Within r2SCAN meta-GGA, an O atom (bonded to 2 Ga; to 2 Ga and 1 Zn without the defect; 2.98 Å from the defect) at interstitial H (charge -1; as a hydroxyl; nearest metals Zn at 2.6 Å, Ga at 2.7 Å, In at 2.7 Å, Zn at 2.8 Å and Ga at 2.8 Å) in amorphous form of InGaZnO<sub>4</sub> (remark: such values missed their lab check; a learned potential made the glass; metals trap two of the electrons, and in HSE06 such forms are almost never as stable as charge +1) is found to have a quadrupole coupling C_Q of ¹⁷O of -6.96 MHz and a field-gradient asymmetry η of 0.15.
Within LAK on r²SCAN geometries, an O atom (bonded to 3 Ga; 3.43 Å from the defect) at an O vacancy (charge 0; the missing O was bonded to 2 Ga; nearest metals Ga at 1.3 Å, Ga at 1.6 Å, Ga at 3.0 Å, Ga at 3.5 Å and Ga at 3.7 Å) in amorphous form of Ga<sub>2</sub>O<sub>3</sub> (remark: such values missed their lab check; a learned potential made the glass; includes a lasting rearrangement of the glass; the sign means little, as η is near 1) is found to have a quadrupole coupling C_Q of ¹⁷O of -4.29 MHz.